Computed values

Mg at the Σ7 (321)[-111] symmetric tilt grain boundary in fcc Ir, substituting for Ir, 1.21 solute atoms per nm² by PBEsol + Landauer transport (remark: the same calculation in r2SCAN missed its lab check on pure metals' clean boundaries; may not be converged) -> change in specific resistance relative to the clean grain boundary 0.035 fΩ m², resistance-area product 0.759 fΩ m², average electron reflection coefficient 60.5 %, G/A (Landauer) 0.7974 ×10¹⁵ S/m²